First-principles data

Within N12, the (10-10) surface of ZrNiAuAl in P-3m1 (3.7 Å film) (remark: doubtful: it includes the strain energy of another functional's geometry) is found to have a γ_surf of 2.1 J/m2.
Within HSE06+D3(BJ), TaZr2Te6 in C2/m, #12 is found to have a calculated band gap of 0.0 eV.
Within DFT (PBEsol), a (010)-oriented Cu2La2O5 surface in Pbam, #55 (d_slab = 10.4 Å) is found to have a γ_surf of 0.6 J/m2.
GaAu2MgBa in I-4m2, #119 was studied in HSE03, where its DOS near EF (about ±0.4 eV) equals 0.467 states/eV per atom.